{"formula": "Ba2 Cr1 S6 V1", "sg": "P-3m1", "case": "constrained to the Ba2TiVS6 lattice", "xc": "PBEsol", "density of states within about 0.2 eV of the Fermi energy [states/eV per atom]": 0.382, "spin polarisation in the vicinity of the Fermi level [%]": 54.17, "maximum local spin moment [Bohr magnetons]": 2.054}
{"formula": "Ga1 In3 Se4", "sg": "P3m1", "xc": "PBE+D3(BJ)", "a-axis lattice constant [Å]": 3.963, "lattice parameter c [Å]": 16.59, "mass density [g/cm3]": 5.372, "⟨dNN⟩ [Å]": 2.616, "minimum first-shell distance around Ga [Å]": 2.539, "maximum distance from Ga to its first-shell neighbors [Å]": 2.627}
{"formula": "Br1 Cu1 In2 Se3", "sg": "P1", "case": "+2% axial strain in the [100] direction", "xc": "LDA", "theoretical band-gap energy [eV]": 0.54}
{"formula": "Ba3 O9 Sn1 Zr2", "sg": "Cmmm", "case": "external pressure of 10 GPa", "xc": "r2SCAN", "a-axis lattice constant [Å]": 5.800, "cell parameter along the b axis [Å]": 17.40, "lattice parameter c [Å]": 4.119, "mass density [g/cm3]": 6.849, "⟨dNN⟩ [Å]": 2.214, "average distance from the Zr site to its 6 nearest neighbors [Å]": 2.061}
{"formula": "As1 Ga2 P2 Sb1", "sg": "Imm2", "case": "-3% equibiaxial strain in (100)", "xc": "PBEsol", "theoretical band-gap energy [eV]": 0.00}
{"formula": "ZrNbCN", "sg": "P4/mmm", "xc": "PBEsol", "formation enthalpy [eV/atom]": -1.25}
{"formula": "Cd3 Hg1 S4", "sg": "P3m1", "xc": "PBE", "formation enthalpy [eV/atom]": -0.51}
{"formula": "Mg4 Pb4 S7 Se1", "sg": "Cm", "xc": "PBEsol", "minimum first-shell distance around Mg [Å]": 2.439, "maximum distance from Mg to its first-shell neighbors [Å]": 2.641}
{"formula": "Ca2MgPdCu", "sg": "Imm2", "xc": "PBEsol", "mass density [g/cm3]": 4.129, "⟨dNN⟩ [Å]": 2.793, "a-axis lattice constant [Å]": 4.387, "cell parameter along the b axis [Å]": 8.889, "lattice parameter c [Å]": 5.661, "average distance from the Cu site to its 3 nearest neighbors [Å]": 2.649}
{"formula": "Hf2 S10 Ti2 Zr1", "case": "2D slab", "xc": "revPBE", "remark": "doubtful", "CBM effective mass [m_e]": 0.52}
{"formula": "RuCo2NiSi8", "sg": "C2/m", "xc": "revPBE", "cell volume per atom [A^3/atom]": 13.8}
{"formula": "In2 N7 Sc5", "sg": "C2/m", "case": "-1.6% equibiaxial strain in (010)", "xc": "PBEsol", "cell volume per atom [A^3/atom]": 11.3}
{"formula": "Pt3 Se4 Te2", "sg": "P3m1", "case": "(0001)-plane biaxial strain: +2%, cell clamped out of plane", "xc": "r2SCAN+rVV10", "density of states within about 0.2 eV of the Fermi energy [states/eV per atom]": 0.295}
{"formula": "rock salt CsCl", "sg": "Fm-3m", "case": "-2% equibiaxial strain in (001)", "xc": "PBEsol", "lowest Γ-point phonon frequency excluding acoustic modes (imaginary reported as negative) [cm-1]": 89.30, "orientationally averaged electronic relative permittivity εr,∞": 2.551, "n∞ (orientational average)": 1.597, "birefringence Δn (ne − no)": -0.013, "experiment": "unstrained CsCl (Fm-3m): refractive index 1.534 (at 589 nm, 6-coordinate polymorph); unstrained CsCl (Pm-3m): electronic permittivity 2.62 (square of refractive index)"}
{"formula": "GaAlN2", "sg": "P3m1", "case": "+1.5% biaxial strain in the (0001) plane", "xc": "PBE", "remark": "doubtful: it includes the strain energy of another functional's geometry", "strain energy per atom [meV atom⁻¹]": -1.953}
{"formula": "Cr1 Mo1 O4", "sg": "Cmm2", "case": "+1% axial strain in the [100] direction", "xc": "PBE", "cell volume per atom [A^3/atom]": 10.6}
{"formula": "Al1 Bi2 O6 Sc1", "sg": "P4/mmm", "xc": "HSE06", "theoretical band-gap energy [eV]": 1.92}
{"formula": "Al1 Ga1 O3", "sg": "R-3", "case": "-3% equibiaxial strain in (0001)", "xc": "PBEsol", "cell volume per atom [A^3/atom]": 8.8}
{"formula": "Bi2 Ge1 Sb2 Te7", "sg": "P3m1", "xc": "GLLB-SC", "direction-averaged hole mass mh (harmonic mean) [m_e]": 0.072}
{"formula": "rock salt ZrN", "sg": "Fm-3m", "case": "+2% equibiaxial strain in (001)", "xc": "PBE", "remark": "without LO-TO splitting", "highest-frequency Γ mode without LO–TO splitting [cm-1]": 490}
{"formula": "O6 Pb1 Sr1 Ti2", "sg": "I4mm", "xc": "PBEsol", "remark": "doubtful", "CBM effective mass [m_e]": 0.64}
{"formula": "O9 Pb3 Sn1 Ti2", "sg": "Cm", "case": "+1% axial strain in the [010] direction", "xc": "BLYP", "remark": "doubtful: the cell may not be fully relaxed", "CBM effective mass [m_e]": 1.25}
{"formula": "Mg2PI", "sg": "R3m", "xc": "SevenNet-l3i5+D3(BJ) (machine-learned potential)", "formation enthalpy [eV/atom]": -0.74}
{"formula": "Al2 Ga1 In2 Sb5", "sg": "Cm", "case": "-3% equibiaxial strain in (001)", "xc": "rSCAN", "direction-averaged hole mass mh (harmonic mean) [m_e]": 0.128, "strain energy per atom [meV atom⁻¹]": 16.92, "avg. in-plane stress (+ = tension) [GPa]": -2.931}